DFT results

With r²SCAN, we obtain for Pt diffusion in the fcc Rh matrix, away from grain boundaries (remark: this method missed its lab check) a ΔE$_{sub}$ of Pt relative to the most stable Pt state there of 0.00 eV and an energy of the Pt–vacancy complex on Rh sites above the most stable Pt configuration there of 1.69 eV.